{"compound": "CoPtGe2Si2", "space_group": "R-3m, no. 166", "method": "PBEsol", "density of electronic states g(E) within roughly 0.2 eV on either side of the Fermi level [states/eV per atom]": 0.232}
{"compound": "BaGeCO", "space_group": "P3m1, no. 156", "system": "at the lattice parameters of PbGeCO", "method": "r2SCAN", "density of electronic states g(E) within roughly 0.2 eV on either side of the Fermi level [states/eV per atom]": 0.988, "Fermi velocity averaged over the Fermi surface [10⁵ m/s]": 2.233}
{"compound": "NbAg", "space_group": "P4/mmm", "system": "+3% biaxial strain in the (001) plane, other dimensions held", "method": "PBE", "density of electronic states g(E) within roughly 0.2 eV on either side of the Fermi level [states/eV per atom]": 1.054, "Fermi velocity averaged over the Fermi surface [10⁵ m/s]": 4.987}
{"compound": "Ti2TaVSi4", "space_group": "Pmm2, no. 25", "system": "+1.5% equibiaxial strain in (001)", "method": "PBE", "density of electronic states g(E) within roughly 0.2 eV on either side of the Fermi level [states/eV per atom]": 0.497}
{"compound": "ScTaMo4", "space_group": "F-43m, no. 216", "method": "PBE", "density of electronic states g(E) within roughly 0.2 eV on either side of the Fermi level [states/eV per atom]": 0.513}
{"compound": "CaCoNiP2", "space_group": "I-4m2, no. 119", "system": "+2.4% [001] uniaxial strain", "method": "PBE", "density of electronic states g(E) within roughly 0.2 eV on either side of the Fermi level [states/eV per atom]": 0.692, "spin polarisation of the electronic states near the Fermi level [%]": -34.13, "largest on-site spin moment [μ_B]": 0.645}
{"compound": "HfTa2Si6", "space_group": "C222", "system": "+2.4% biaxial strain in the (010) plane, other dimensions held", "method": "PBE", "density of electronic states g(E) within roughly 0.2 eV on either side of the Fermi level [states/eV per atom]": 0.232, "energy relative to the unstrained structure [meV/atom]": 23.25, "average in-plane stress (tensile positive) [GPa]": 9.733}
{"compound": "hexagonal close-packed Zr", "method": "LDA", "density of electronic states g(E) within roughly 0.2 eV on either side of the Fermi level [states/eV per atom]": 1.134}